Calculated properties

Formula & Case & Theory & Remark & Result \\
\hline
outward diffusion of C at the ferromagnetic Ni(111) surface & 2.1 C atoms/nm², from its most stable site up to 2.15 Å deep to that on the surface & RPBE + harmonic transition-state theory on rescaled rev-vdW-DF2 geometries and vibrations & the same calculation in rev-vdW-DF2 missed its lab check & decimal logarithm of the rate constant k in reciprocal seconds at 200 °C 0.9; decimal logarithm of the rate constant k in reciprocal seconds at 300 °C 3.0; decimal logarithm of the rate constant k in reciprocal seconds at 400 °C 4.5 \\
outward hopping of B atoms at the stepped (211) facet of Rh & B areal density 1.4 nm⁻², from the energetically preferred site 2.15–4.3 Å below the surface to that in the top 2.15 Å & RPBE + harmonic transition-state theory on rescaled rev-vdW-DF2 geometries and vibrations & not checked against measurements & decimal logarithm of the rate constant k in reciprocal seconds at 200 °C -5.7; decimal logarithm of the rate constant k in reciprocal seconds at 300 °C -2.4; decimal logarithm of the rate constant k in reciprocal seconds at 400 °C -0.1 \\
migration of the N atom deeper into Al3Ta at its Al-terminated (110) surface & 4.3 at./nm² of adsorbed N (3 per simulation cell), surface-to-subsurface migration of the weakest-bound atom between its most stable sites, final depth up to 2.15 Å, others as surface spectators & RPBE + harmonic transition-state theory on rescaled rev-vdW-DF2 geometries and vibrations & not checked against measurements & decimal logarithm of the rate constant k in reciprocal seconds at 200 °C 1.1; decimal logarithm of the rate constant k in reciprocal seconds at 300 °C 3.2; decimal logarithm of the rate constant k in reciprocal seconds at 400 °C 4.7 \\
amorphous Hf2Si2O5N2 network & reaction Hf-O + NH3 → Hf-NH2 + H-O of one molecule with one Hf-O bond, one representative reaction site, r(Hf–O) = 2.03 Å, first shell of attacked Hf: 5 O + 1 N, of leaving O: 1 Si + 2 Hf, at 84° and 131° from the O–Hf bond & transition-state theory on r2SCAN+rVV10 & not checked against measurements; a learned potential made the glass; other bonds change too; the search is unsure in glasses with a metal; includes the molecule's move from another atom, where it may react more easily; the attacked bond doesn't fully break; no tunnelling or back reaction & log10(k/s⁻¹) at 400 °C, with the molecule already next to the bond 0.7; log10(k/s⁻¹) at 900 °C, with the molecule already next to the bond 6.0 \\
amorphous Y2Si2O7 network & reaction Si-O + NH3 → Si-NH2 + H-O of one molecule with one Si-O bond, at one 1.61 Å bond between the attacked Si (bonded to 4 O) and the leaving O (bonded to 1 Si and 2 Y, at 88° and 141° to the bond), selected for its low transition state & transition-state theory on r2SCAN+rVV10 & not checked against measurements; a learned potential made the glass; other bonds change too; the search is unsure in glasses with a metal; the highest of 2 saddles; includes the molecule's move from another atom, where it may react more easily; the attacked bond doesn't fully break; no tunnelling or back reaction & log10(k/s⁻¹) at 400 °C, with the molecule already next to the bond 5.0; log10(k/s⁻¹) at 900 °C, with the molecule already next to the bond 8.6 \\
N in-diffusion at the Si/Ti-terminated C54-TiSi2(131) surface & axes a < b < c, the most weakly bound atom of an adsorbed layer of 9.5 N atoms/nm² (7 per cell), with the others left on the surface, from its most stable site up to 2.15 Å deep to that 2.15 to 4.3 Å deep & rev-vdW-DF2 + harmonic transition-state theory & not checked against measurements; the layer reconstructs the surface, and other reconstructions may be lower & decimal logarithm of the rate constant k in reciprocal seconds at 200 °C -7.5; decimal logarithm of the rate constant k in reciprocal seconds at 300 °C -3.9; decimal logarithm of the rate constant k in reciprocal seconds at 400 °C -1.4 \\
outward migration of nitrogen at Ru(10-11) & N adlayer at 10.6 at./nm² (7 at./cell), only the most weakly held atom starting below the surface, from its energetically preferred site within a depth of 2.15 Å to its preferred surface site & BEEF-vdW + harmonic transition-state theory on rescaled rev-vdW-DF2 geometries and vibrations & not checked against measurements; the highest saddle may be that of a move along the surface & decimal logarithm of the rate constant k in reciprocal seconds at 200 °C 0.6; decimal logarithm of the rate constant k in reciprocal seconds at 300 °C 2.8; decimal logarithm of the rate constant k in reciprocal seconds at 400 °C 4.4 \\
F in-diffusion at the Mo/Si-terminated tetragonal MoSi2(110) surface & the most weakly bound atom of an adsorbed layer of 5.6 F atoms/nm² (3 per cell), with the others left on the surface, from its most stable site on the surface to that 2.15 to 4.3 Å deep & RPBE + harmonic transition-state theory on rescaled rev-vdW-DF2 geometries and vibrations & not checked against measurements; a lower route may have been missed; rough, as the saddle is mainly a motion of other atoms; the saddle leads to a state with a displaced host atom & decimal logarithm of the rate constant k in reciprocal seconds at 200 °C -44.4; decimal logarithm of the rate constant k in reciprocal seconds at 300 °C -34.6; decimal logarithm of the rate constant k in reciprocal seconds at 400 °C -27.6 \\
F outdiffusion at θ-CuAl2(001) (Al termination) & F areal density 1.4 nm⁻², from the energetically preferred site 2.15–5 Å below the surface to that in the top 2.15 Å & r2SCAN+rVV10 + harmonic transition-state theory on rescaled rev-vdW-DF2 geometries and vibrations & not checked against measurements & decimal logarithm of the rate constant k in reciprocal seconds at 200 °C 5.5; decimal logarithm of the rate constant k in reciprocal seconds at 300 °C 6.8; decimal logarithm of the rate constant k in reciprocal seconds at 400 °C 7.6 \\
diffusion of subsurface N toward the Si/Ti-terminated Ti5Si3(0001) surface & nitrogen at 2.1 atoms/nm², resurfacing from the most favorable site at most 2.15 Å deep to the most favorable surface site & r2SCAN+rVV10 + harmonic transition-state theory on rescaled rev-vdW-DF2 geometries and vibrations & not checked against measurements; the slab may have a lower magnetic state & decimal logarithm of the rate constant k in reciprocal seconds at 200 °C -11.7; decimal logarithm of the rate constant k in reciprocal seconds at 300 °C -7.4; decimal logarithm of the rate constant k in reciprocal seconds at 400 °C -4.3 \\
indiffusion of atomic fluorine at the cobalt/silicon-terminated CoSi(100) surface & 5.1 at./nm² of adsorbed F (4 per simulation cell), surface-to-subsurface migration of the weakest-bound atom between its most stable sites, final depth up to 2.15 Å, others as surface spectators & RPBE + harmonic transition-state theory on rescaled rev-vdW-DF2 geometries and vibrations & not checked against measurements; the saddle leads to a state with another adatom moved & decimal logarithm of the rate constant k in reciprocal seconds at 200 °C -40.2; decimal logarithm of the rate constant k in reciprocal seconds at 300 °C -31.1; decimal logarithm of the rate constant k in reciprocal seconds at 400 °C -24.7 \\
indiffusion of atomic hydrogen at the aluminum/ruthenium-terminated RuAl(110) surface & most weakly bound H of a 10.5 atoms/nm² adlayer (8 per cell), others left on the surface, from its most stable site ≤2.15 Å deep to the most stable one 2.15–4.3 Å deep, no tunneling & r2SCAN+rVV10 + harmonic transition-state theory on rescaled rev-vdW-DF2 geometries and vibrations & not checked against measurements; the slab may have a lower magnetic state & decimal logarithm of the rate constant k in reciprocal seconds at 200 °C 12.2; decimal logarithm of the rate constant k in reciprocal seconds at 300 °C 12.4; decimal logarithm of the rate constant k in reciprocal seconds at 400 °C 12.5 \\
phosphosilicate glass with one P to eight Si (modelled as Si32P4O74) & reaction Si-O + H2S → Si-SH + H-O of one molecule with one Si-O bond, at one 1.62 Å bond picked as typical, with the attacked Si bonded to 4 O, and the leaving O to 2 Si at an angle of 141° to the bond & transition-state theory on r2SCAN+rVV10 & not checked against measurements; the glass is a bond-switching model; other bonds change too; may be several orders of magnitude too high; no tunnelling or back reaction & log10(k/s⁻¹) at 25 °C, with the molecule already next to the bond -18.1; log₁₀ of the pseudo-first-order rate constant per bond in s⁻¹, in equilibrium with gas at 1 bar and 25 °C -35.4 \\
outward diffusion of H at the Si-terminated PtSi(011) surface & axes b < a < c, the most weakly bound atom of an adsorbed layer of 10.1 H atoms/nm² (8 per cell), with the others left on the surface, from its most stable site up to 2.37 Å deep to that on the surface, no tunneling & rev-vdW-DF2 + harmonic transition-state theory & not checked against measurements & decimal logarithm of the rate constant k in reciprocal seconds at 200 °C 10.4; decimal logarithm of the rate constant k in reciprocal seconds at 300 °C 10.8; decimal logarithm of the rate constant k in reciprocal seconds at 400 °C 11.1 \\
migration of the N atom deeper into Al3Ti at its Al-terminated (110) surface & starting at the energetically preferred surface site and ending at the preferred site in the first 2.15 Å below the surface, 1.4 N atoms/nm² & RPBE + harmonic transition-state theory on rescaled rev-vdW-DF2 geometries and vibrations & not checked against measurements & decimal logarithm of the rate constant k in reciprocal seconds at 200 °C 1.2; decimal logarithm of the rate constant k in reciprocal seconds at 300 °C 3.3; decimal logarithm of the rate constant k in reciprocal seconds at 400 °C 4.8 \\
outward diffusion of F at the Si-terminated IrSi(011) surface & axes b < a < c, 1.3 F atoms/nm², from its most stable site up to 2.15 Å deep to that on the surface & BEEF-vdW + harmonic transition-state theory on rescaled rev-vdW-DF2 geometries and vibrations & not checked against measurements; a host atom moved far off its site; the saddle leads to a state with a displaced host atom & decimal logarithm of the rate constant k in reciprocal seconds at 200 °C -2.5; decimal logarithm of the rate constant k in reciprocal seconds at 300 °C 0.2; decimal logarithm of the rate constant k in reciprocal seconds at 400 °C 2.0 \\